Computed values

| Crystal | Symmetry | Method | mh* (harmonic average over directions) [m_0] | Mixing energy relative to PdGeS2Se and PdGeS2Te in the C2/m structure [meV/atom] |
|---|---|---|---|---|
| Pd2Ge2S4TeSe | Cm | vdW-DF-cx | 1.454 | 3.152 |